Computed values

a-InGaZnO$_4$, O atom (neighbours Zn at 1.89 Å (which has 4 O), Zn at 1.91 Å (4 O), In at 2.11 Å (6 O)), defect-free, quenched sample 4, 1 eV broadening, energy scale calibrated to ZnO's measured peak by LAK with a full core hole on r2SCAN geometries (remark: such values missed their lab check; a learned potential made the glass) => oxygen K-edge photoabsorption onset (defined by σ reaching 0.25 Mb) 531.50 eV, absorption-weighted mean photon energy ⟨E⟩ at the O K edge from 528 to 548 eV 538.13 eV, O K-edge XANES peak energy (peak 1 of 3) 534.2 eV, O K-edge photoabsorption peak location (no. 2 of 3) 535.8 eV, energy of the 3rd of 3 peaks in the O K-edge XAS spectrum 544.2 eV